Simulation summary

Crystal; Space group; System; Method; Result
Ni4SiGeO8; No. 216; -; PBEsol; "shear modulus (Hill average) 79.60 GPa; Young's modulus (Hill average) 212.4 GPa; highest zone-centre vibration of the computed cell 765.8 cm⁻¹; Poisson's ratio (Hill average) 0.334; longitudinal speed of sound in a polycrystal 7.451 km/s; transverse speed of sound in a polycrystal 3.716 km/s"
La2O3; No. 12; point defect Ba_La, under -4.5% of biaxial strain in the (11-20) plane, 25% Ba; PBEsol+D3(BJ); "net spin moment of the cell 1 μB; largest spin moment on one atom 0.227 μB"